Calculated properties

Q: What does LAK give for Co3VN (Pm-3m) (remark: doubtful: it includes the strain energy of another functional's geometry)?
A: The E_f is 0.1 eV per atom.

Q: What does DFT-PBEsol give for DyLiSe2 (R-3m)?
A: The ρ_calc is 6.135 g cm⁻³, the average nearest-neighbor distance is 2.800 Å, the cell length a is 4.008 Å, the lattice parameter c is 19.10 Å and the mean bond length between the Dy site and its 6 nearest neighbours is 2.827 Å.